First-principles data

HSE06 on r2SCAN geometries run on gallium zinc oxide (amorphous, 2 Ga per 1 Zn), O atom (bonded to 3 Ga; 2.96 Å from the defect) at an O vacancy holding two H (charge +2; as one H on metal and a hydroxyl; the missing O was bonded to 2 Ga and 1 Zn; nearest metals Ga at 1.8 Å, Ga at 1.9 Å, Zn at 3.2 Å, Ga at 3.4 Å and Ga at 3.5 Å) (remark: such values missed their lab check; a learned potential made the glass) finished: ¹⁷O QCC (C_Q) = 4.78 MHz
LAK on r2SCAN geometries run on indium gallium oxide (amorphous, 1 In per 5 Ga), O atom (bonded to 3 Ga at 1.83 to 2.17 Å), defect-free, quenched sample 4 (remark: such values missed their lab check; a learned potential made the glass) finished: ¹⁷O QCC (C_Q) = 4.41 MHz
HSE06 on r2SCAN geometries run on amorphous In-Ga oxide (In:Ga = 1:2), O atom (bonded to 1 In and 2 Ga; 3.53 Å from the defect) at interstitial H (charge -1; as H on metal; nearest metals Ga at 1.8 Å, In at 2.1 Å, In at 2.4 Å, In at 3.3 Å and Ga at 3.5 Å) (remark: such values missed their lab check; a learned potential made the glass; usually not the lowest form at this charge; includes a lasting rearrangement of the glass) finished: ¹⁷O QCC (C_Q) = 5.48 MHz
r2SCAN meta-GGA run on amorphous Ga-Zn oxide (Ga:Zn = 1:1), O atom (bonded to 1 Ga and 3 Zn; 3.34 Å from the defect) at an O vacancy holding one H (charge -1; as H on metal; the missing O was bonded to 2 Ga and 1 Zn; nearest metals Zn at 1.7 Å, Ga at 1.9 Å, Zn at 2.5 Å, Zn at 3.0 Å and Ga at 3.1 Å) (remark: such values missed their lab check; a learned potential made the glass; metals trap two of the electrons; includes a lasting rearrangement of the glass; the sign means little, as η is near 1) finished: ¹⁷O QCC (C_Q) = -0.79 MHz, asymmetry ηQ of the quadrupole coupling tensor = 0.99
HSE06 on r2SCAN geometries run on indium gallium oxide (amorphous, 2 In per 1 Ga), O atom (bonded to 4 In; 3.97 Å from the defect) at an O vacancy holding two H (charge 0; as two H on metals; the missing O was bonded to 4 In; nearest metals In at 2.2 Å, In at 2.2 Å, In at 2.3 Å, In at 2.4 Å and Ga at 3.7 Å) (remark: such values missed their lab check; a learned potential made the glass; the sign means little, as η is near 1) finished: ¹⁷O QCC (C_Q) = -3.39 MHz
r2SCAN meta-GGA run on amorphous Ga-Zn oxide (Ga:Zn = 5:1), O atom (bonded to 2 Ga and 1 Zn; 2.86 Å from the defect) at an O vacancy holding one H (charge +1; as H on metal; the missing O was bonded to 3 Ga; nearest metals Ga at 1.9 Å, Ga at 2.0 Å, Ga at 2.1 Å, Ga at 3.0 Å and Ga at 3.5 Å) (remark: such values missed their lab check; a learned potential made the glass) finished: ¹⁷O QCC (C_Q) = 5.85 MHz, asymmetry ηQ of the quadrupole coupling tensor = 0.42
LAK on r2SCAN geometries run on amorphous In-Ga-Zn oxide (In:Ga:Zn = 1:4:1), O atom (bonded to 1 In, 1 Ga and 1 Zn; 3.51 Å from the defect) at an O vacancy (charge +2; the missing O was bonded to 2 Ga and 1 Zn; nearest metals Ga at 2.0 Å, Ga at 2.3 Å, Ga at 2.6 Å, Zn at 2.7 Å and In at 3.4 Å) (remark: such values missed their lab check; a learned potential made the glass; includes a lasting rearrangement of the glass) finished: ¹⁷O QCC (C_Q) = -3.23 MHz